First-principles data

r²SCAN+rVV10 gives a periodically repeated stack of (001)-oriented TiO$_{2}$ and SiO$_{2}$ layers on a common anatase lattice (period: 1 + 1 cation planes, stress: zero, space group: I-4m2) (remark: not checked against measurements) an average bond length d$_{av}$ of Si of 1.789 Å, a minimum bond length around Si of 1.742 Å, a Si-site ECoN of 5.9, a largest deviation of Si from its ideal lattice site of 0.00 Å, an average bond length d$_{av}$ of Ti of 1.918 Å and a minimum bond length around Ti of 1.885 Å.